Simulation summary

compound, symmetry, system, theory, E_form [eV atom⁻¹]
Ti₂Ta₄Nb₅, "P-1, #2", -, DFT-r2SCAN, 0.02
Pd₆AuZn, "C2/m, #12", -, DFT-r2SCAN, -0.21
Y₃Pd₂Si₃, "Cmcm, #63", -, DFT-r2SCAN, -1.01
ytterbium, "Fm-3m, #225", no spin, DFT-r2SCAN, 0.00
LaPdSb, P63/mmc, -, r²SCAN+rVV10, -1.26
Fe₈Ga, "I4/mmm, #139", -, r²SCAN+rVV10, -0.05
NbGeAs, "P4/nmm, #129", -, DFT-r2SCAN, -0.51
MgPd₁₆Si₁₅, "Cm, #8", -, DFT-r2SCAN, -0.53
Mg3ZnS4, Pmn21, -, DFT-r2SCAN, -1.48
Bi₇FeSb₂₄S₄₈, "P1, #1", -, r²SCAN+rVV10, -0.32
strontium diazenide, "I4/mmm, #139", -, DFT-r2SCAN, -0.65
Cs₆BaBr₈, "R-3, #148", -, r²SCAN+rVV10, -2.11